Compound, Symmetry, Functional, Result, experiment
Bi2CoO6, "P321, trigonal", r2SCAN, formation energy -1.08 eV atom⁻¹, -
Ge3Mo5, "I4/mcm, tetragonal", PBEsol, calculated band gap Eg 0.00 eV, "band gap = 0 eV (metallic, no gap)"
A15 GeMo3, "Pm-3n, cubic", r2SCAN with the coupling to phonons, "linear specific heat coefficient γel (r2SCAN, incl. any SOC correction) 6.63 mJ/(mol K²)", -
wurtzite BrLi, "P6_3mc, hexagonal", r2SCAN+rVV10, K0 22 GPa, "BrLi (rocksalt, Fm-3m): bulk modulus = 23.8 GPa (293 K)"
η-phase (Nb3Ni2Si), -, PBEsol, magnetic moment per atom 0.00 Bohr magnetons per atom, -
GaIS, "I4_1/a, tetragonal", r2SCAN+rVV10, calculated minimum direct band gap 2.56 eV, -
ScSrTe4Y, "P2/m, monoclinic", "r2SCAN, Reuss's bound at 300 K", Reuss bulk modulus KR at 300 K (r2SCAN) 32.0 GPa, -
MgSnP2, I-42d, r2SCAN, LTC in the direction of easiest heat flow at 300 K from the phonon Boltzmann equation at the r2SCAN level 21.53 W m-1 K-1, -